Simulation summary

At the r²SCAN+U level, MnTlCsCl₆ [F4̄3m] shows a maximum atomic magnetic moment μ_max of 4.42 Bohr magnetons, a Js of 0.00 T and an energy of the lowest non-ferromagnetic order relative to the ferromagnetic state of -42 meV per magnetic atom.